ZrVMn [Imma] by MACE-MPA-0 (machine-learned potential) => incompressibility 172 GPa